| formula | symmetry | system | method | remark | surface energy per unit area [J m⁻²] |
|---|---|---|---|---|---|
| Pd8Au3 | C2/m | (100) surface, 8.5 Å film | GGA-PBEsol | - | 1.88 |
| Sr3Cu4Al2 (110) | No. 12 | film thickness 12.0 Å | PET-OMat-S (machine-learned potential) | - | 0.80 |
| Co2NiCu (11-20) | No. 156 | film thickness 3.7 Å | r²SCAN | - | 2.34 |
| PbHfO3 (11-20) | No. 148 | film thickness 11.0 Å | PET-OMat-S (machine-learned potential) | - | 0.70 |
| Cd3S2Te (010) | No. 43 | film thickness 19.2 Å | r2SCAN+D4+SOC | doubtful: it includes the strain energy of another functional's geometry | 0.42 |
| Ti5Sb (100) | No. 65 | film thickness 12.0 Å | GGA-PBEsol | - | 1.75 |
| LaAgCu (100) | No. 12 | film thickness 8.1 Å | r2SCAN+SOC | doubtful: it includes the strain energy of another functional's geometry | 1.17 |
| CsC2N5 (001) | No. 15 | film thickness 9.0 Å | HSE | - | 0.05 |